DFT results

rhombohedral Co9Ga8Ge2 (R-3m, no. 166), no spin | DFT-r2SCAN | bulk modulus 189 GPa
tetragonal ThSiS (I4/mmm, no. 139) | DFT-r2SCAN | bulk modulus 108 GPa
rhombohedral HgCdS2 (R3m, no. 160) | r2SCAN+rVV10 | bulk modulus 62 GPa
orthorhombic NbNiB (Pnma, no. 62) | DFT-r2SCAN | bulk modulus 271 GPa